Calculated properties

r²SCAN run on YRhB4 in Pbam finished: magnetic moment per atom = 0.0 μB/atom